| crystal | symmetry | case | method | result |
|---|---|---|---|---|
| tetragonal Y₂NiAuC | P4/mmm, #123 | on the lattice of Y2NiCuC | r2SCAN | density of states within about 0.2 eV of the Fermi energy 0.591 states/eV per atom; maximum atom-resolved spin moment 0.000 Bohr magnetons; free-carrier plasma energy averaged over all directions 4.697 eV; ħω_p,ab 4.075 eV; c-axis Drude plasma frequency 5.743 eV; orientationally averaged ρλ figure of merit 11.59 10⁻¹⁶ Ω m² |
| tetragonal ordered Rb₀.₅Na₀.₅Br | P4/nmm, #129 | - | PBEsol | direction-averaged hole mass mh (harmonic mean) 1.197 m_e; maximum zone-centre vibrational frequency of the computational cell 205.8 1/cm |
| 3R-WS₂ | R3m, #160 | +1.2% shear strain between [11-20] and [1-100] | r2SCAN+D3(BJ) | strain energy 0.800 meV per atom; shearing stress 1.188 GPa |
| tetragonal NaPdPS₄ | I4/mcm, #140 | - | r2SCAN+D3(BJ)-ATM | enthalpy of formation -0.73 eV/atom |
| orthorhombic Sc₂SSe₂ | Immm, #71 | - | TASK | direction-averaged hole mass mh (harmonic mean) 0.373 m_e |
| tetragonal ordered AuBr₀.₅I₀.₅ | P4̄2₁m, #113 | - | r2SCAN+D3(BJ) | lowest optical phonon frequency at Γ (imaginary shown as negative) 19.53 1/cm |
| Ti3Mo3IrAl | R3 | - | PBEsol | compression modulus 209 GPa |
| monoclinic Cd₄Hg₂Se₂TeS₃ | C2, #5 | at 4 GPa | PBEsol | volume per atom 25.8 Å^3/atom |
| tetragonal BeCu₂Cl₄ | I4̄2m, #121 | - | PET-OMat-S+D3(BJ) (machine-learned potential) | volume per atom 19.4 Å^3/atom |
| tetragonal Hf₅Pt₃ | P4̄m2, #115 | - | r2SCAN | volume per atom 18.6 Å^3/atom |
| cubic TiV₄W | F4̄3m, #216 | - | PBEsol | Hill-averaged Poisson ratio 0.400; polycrystalline P-wave velocity 5.550 km/s; transverse wave speed cT in a polycrystalline solid 2.262 km/s; θD from the mean sound velocity 316.4 K |
| monoclinic FrBrCl | C2/m, #12 | at 4 GPa | r2SCAN | static εr 8.1 |